Calculated properties

compound; symmetry; method; remark; result
trigonal In5AlAs3Sb3; #156; WC; -; computed band gap 0.00 eV
tetragonal Nb7Pt; #139; MACE-MPA-0 (machine-learned potential); -; bulk modulus 216 GPa
orthorhombic MgZr3; #69; HSE06; -; computed band gap 0.00 eV
trigonal ordered Mg0.5Cd0.5S0.25Se0.75; #156; PBEsol; -; elastic Debye temperature 212.7 K
rhombohedral Zr2V3Al; #166; PBEsol; without LO-TO splitting; highest zone-center phonon frequency 375 cm-1
tetragonal AuInAt4; #82; PBEsol; -; computed band gap 0.62 eV
VPO5; P4/nmm; HSE06+D3; -; "lattice constant a 6.154 Å; density 3.266 g/cm³; mean distance to the nearest neighbour 1.537 Å"
monoclinic ordered In0.5Ga0.5Sb0.25As0.75; #5; PET-MAD-S 1.6 (machine-learned potential); -; "longitudinal speed of sound in a polycrystal 4.149 km/s; transverse speed of sound in a polycrystal 2.344 km/s; elastic Debye temperature 258.9 K"